Calculations on an O atom (bonded to 4 Hf at 2.11 to 2.83 Å; 4.6 Å from the defect's centre; 5.9 Å into the amorphous HfO2 from the interface) at an O vacancy (charge +2; 5.1 Å into the amorphous HfO2 from the interface) in a stack of amorphous HfO2 on amorphous Al2O3 with PBEsol ΔSCF on HSE06 geometries (remark: atoms' shifts narrowly missed their lab check; one small model of the interface; includes a wider rearrangement of the stack) yield an O 1s chemical shift from the average binding energy in the bulk-like region of the amorphous HfO2 in the absence of the defect of -0.02 eV, an initial-state component of the O 1s binding-energy shift, referenced to the average peak position inside the pristine a-HfO2 of 0.10 eV and an O 1s CLS, screening part (ref. mean line inside defect-free a-HfO2) of -0.12 eV. Calculations on an O atom (in HO2; bonded to H and O) of reacted O2 (turned into HO2 (with H from the slab, on Si)) on α-cristobalite SiO2(101) with 4.9 Si-H per nm² (coverage 0.61 per nm²) with HSE06 ΔSCF on r2SCAN+rVV10 geometries (remark: not checked against measurements; other products may be lower; less sure, as electrons probably drifted into a level that the hole pulls down) yield a ΔBE(O 1s) vs. gas-phase H2O (reference O bonded to 2 H) of -0.09 eV. With r2SCAN ΔSCF, we obtain for an O atom (of a hydroxyl; neighbours Ga at 1.93 Å (which has 4 O), Zn at 1.98 Å (4 O), In at 2.43 Å (6 O); H at 0.985 Å; 0.99 Å from the defect) at an O vacancy holding two H (charge +2; as one H on metal and a hydroxyl; the missing O was bonded to 2 Ga and 1 Zn; nearest metals Ga at 1.6 Å, Zn at 2.7 Å, Ga at 2.8 Å, Ga at 2.8 Å and Ga at 3.1 Å) in a-InGaZnO (In:Ga:Zn = 1:2:1) (remark: a learned potential made the glass; without the cell's charged background, about 0.2 eV higher per unit of positive charge) an O 1s XPS binding energy shift vs. the mean over O atoms in the defect-free film of 1.85 eV. With r2SCAN ΔSCF, we obtain for an O atom (neighbours Zn at 1.96 Å (which has 4 O), In at 2.06 Å (5 O), In at 2.09 Å (6 O); 2.58 Å from the defect) at an O vacancy with two H 4.3 Å away (charge 0; as two H on metals; the missing O was bonded to 4 In; the metals nearest to the vacant site are In at 2.2 Å, In at 2.7 Å, In at 2.7 Å, In at 2.9 Å and Zn at 3.0 Å) in amorphous oxide of In and Zn in the atomic ratio 1:2 (remark: not checked against measurements; a learned potential made the glass; includes a lasting rearrangement of the glass) an O 1s XPS binding energy shift vs. the mean over O atoms in the defect-free film of -0.17 eV. With LAK ΔSCF on r2SCAN geometries, we obtain for an added O atom (bonded to 3 W at 2.11 to 2.26 Å and 2 Hf at 2.41 to 2.43 Å; 1.4 Å outside the electrode's outer plane) at interstitial O (1.4 Å outside the electrode's outer plane) in a stack of amorphous HfO2 layer between (110)-oriented tungsten electrodes with an additional 6.2 oxygen atoms per square nanometre (remark: atoms' shifts narrowly missed their lab check; one small model of the interface; the stack has a lower, rebuilt form; the shift's zero is unsure by a few tenths of an eV) an O 1s BE shift (reference: mean peak position in defect-free amorphous HfO2, 3–5.5 Å from the metal) of -0.10 eV. Calculations on an O atom (in O2Ru; bonded to Ru, and to 3 Ti of the surface; one of 2 alike) of reacted RuO4 (split into ORu (on Ti) and 3 × O (on Ti)) on Ti(0001) (clean surface) (coverage 0.84 per nm²) with RPBE ΔSCF on r2SCAN+rVV10 geometries (remark: not checked against measurements; other products may be lower) yield a BE(O 1s) + Φ(adsorbate-free surface) − BE(O 1s, O bonded to Ru in RuO4 gas) of -4.08 eV. With PBEsol ΔSCF on r2SCAN geometries, we obtain for a nickel atom occupying a gallium lattice site in beta-Ga2O3 (C2/m) (charge +1, on the Ga site with 6 O at 1.94 to 2.07 Å, atom: O with 2 Ga at 1.88 to 1.99 Å and 1 Ni at 1.89 Å, 1.9 Å from the defect) (remark: such values missed their lab check; less sure, as charge may have moved towards the hole) an O 1s XPS chemical shift vs. the equivalent site in the defect-free crystal of 0.37 eV and an O 1s XPS chemical shift vs. the mean of all oxygen sites in the defect-free crystal of 0.15 eV. With r2SCAN ΔSCF, we obtain for an O atom (neighbours Zn at 2.00 Å (which has 3 O), Zn at 2.04 Å (4 O), In at 2.12 Å (5 O), In at 2.17 Å (6 O); 2.07 Å from the defect) at an O vacancy holding one H (charge +1; as H on metal; the missing O was bonded to 3 In and 1 Zn; nearest metals In at 2.0 Å, In at 2.3 Å, Zn at 2.6 Å, In at 2.7 Å and In at 3.6 Å) in amorphous oxide of In and Zn in the atomic ratio 1:3 (remark: not checked against measurements; a learned potential made the glass; without the cell's charged background, about 0.2 eV higher per unit of positive charge) an O 1s XPS binding energy shift vs. the mean over O atoms in the defect-free film of 0.21 eV. With r2SCAN ΔSCF on HSE06 geometries, we obtain for an O atom (bonded to 2 Si at 1.60 to 1.64 Å with an angle of 133°; 5.9 Å from the defect's centre; 2.5 Å into the amorphous SiO2 from the interface) at an O vacancy (charge 0; 3.4 Å into the amorphous SiO2 from the interface) in a stack of monoclinic HfO2(001)/amorphous SiO2 stack (remark: atoms' shifts narrowly missed their lab check; one small model of the interface; includes this model's interface dipole) a ΔBE of O 1s (reference: mean line inside monoclinic HfO2, defect absent) of 1.49 eV. Calculations on an added O atom (bonded to 2 Hf at 1.95 to 2.03 Å and 1 Ti at 2.01 Å; 1.9 Å into the amorphous HfO2 from the electrode's outer plane) at interstitial O (1.9 Å into the amorphous HfO2 from the electrode's outer plane) in a stack of TiN(001)/a-HfO2/TiN(001) stack with LAK ΔSCF on r2SCAN geometries (remark: atoms' shifts narrowly missed their lab check; one small model of the interface; the stack has a lower, rebuilt form; includes a wider rearrangement of the stack; atoms move off their sites; the shift's zero is unsure by a few tenths of an eV) yield an O 1s BE shift (reference: mean peak position in defect-free amorphous HfO2, 3–5.5 Å from the metal) of -0.57 eV. Calculations on a lanthanum–copper defect pair (La_{Hf}–Cu_{i}) in monoclinic HfO2 (charge 0, atom: O with 1 Cu at 1.96 Å, 2 Hf at 2.11 to 2.12 Å and 1 La at 2.44 Å, 2.0 Å from the defect) with HSE06 ΔSCF on r2SCAN geometries (remark: such values missed their lab check) yield an O 1s XPS chemical shift vs. the equivalent site in the defect-free crystal of 0.03 eV and an O 1s XPS chemical shift vs. the mean of all oxygen sites in the defect-free crystal of -0.23 eV. With r2SCAN ΔSCF, we obtain for a calcium–vacancy defect pair (Ca_{Zr}–v_{O}) in monoclinic ZrO2 (P2_1/c) (charge 0, on the O site with 3 Zr at 2.05 to 2.16 Å, atom: O with 2 Zr at 1.98 to 2.08 Å and 1 Ca at 2.20 Å, 2.2 Å from the defect) (remark: such values missed their lab check) an O 1s XPS chemical shift vs. the equivalent site in the defect-free crystal of -0.55 eV, an O 1s XPS chemical shift vs. the mean of all oxygen sites in the defect-free crystal of -0.78 eV, an O 1s BE shift due to initial-state effects, relative to the same lattice site in the pristine bulk of -0.59 eV and a final-state contribution to the O 1s core-level shift relative to the same site in the perfect crystal of 0.04 eV. Calculations on an O atom (bonded to 3 Hf at 2.00 to 2.20 Å; 1.1 Å from the defect's centre; 3.4 Å into the amorphous HfO2 from the interface) at an O vacancy (charge +2; 4.2 Å into the amorphous HfO2 from the interface) in a stack of a-HfO2/ML-WSe2 with HSE06 ΔSCF on HSE06+D3(BJ) geometries (remark: atoms' shifts narrowly missed their lab check; one small model of the interface; atoms move off their sites) yield an O 1s binding energy shift with respect to the same atom without the defect of 1.53 eV. With PBEsol ΔSCF on HSE06 geometries, we obtain for an O atom (bonded to 4 Hf at 2.09 to 2.51 Å; 1.9 Å into the amorphous HfO2 from the interface) in a stack of amorphous HfO2 on amorphous In3GaZn2O8 (remark: atoms' shifts narrowly missed their lab check; one small model of the interface) an EB − ⟨EB⟩ for O 1s (average taken inside the amorphous HfO2) of 0.11 eV, an initial-state contribution to the O 1s core-level shift relative to the mean line inside the amorphous HfO2 of 0.17 eV and a final-state (relaxation) component of the O 1s chemical shift referenced to the mean peak position inside the amorphous HfO2 of -0.06 eV. Calculations on an O atom (bonded to 1 P at 1.63 Å and 1 Si at 1.64 Å with an angle of 135°; bonded to the added P; 5.6 Å into the amorphous SiO2 from the other interface) at a Si dangling bond (backed by three O) with P in place of the Si (charge 0; 5.9 Å into the amorphous SiO2 from the interface) in a stack of model of the nitrided Si(001)–SiO2 interface with r2SCAN ΔSCF on HSE06 geometries (remark: atoms' shifts narrowly missed their lab check; one small model of the interface) yield an O 1s chemical shift from the average binding energy in the bulk-like region of the amorphous SiO2 in the absence of the defect of 0.09 eV. Calculations on an O atom (neighbours Zn at 1.84 Å (which has 4 O), Zn at 1.98 Å (4 O), Zn at 2.05 Å (5 O), In at 2.16 Å (6 O)) in amorphous oxide of In and Zn in the atomic ratio 1:5 (defect-free, quenched sample 3) with HSE06 ΔSCF on r2SCAN geometries (remark: not checked against measurements; a learned potential made the glass) yield an O 1s XPS binding energy shift vs. the mean over O atoms in the defect-free film of -0.61 eV.